Calculated properties

1. amorphous HfO2 with a surface OH concentration of 6.7 per nm², reaction O-H* + TaCl5 → O-TaCl4* + HCl (first ligand exchange), 1.19 nm² surface cell: r2SCAN+rVV10 (remark: one patch of a glass that a learned potential made) Ta-O internuclear distance across the new bond in the optimized product structure 1.83 Å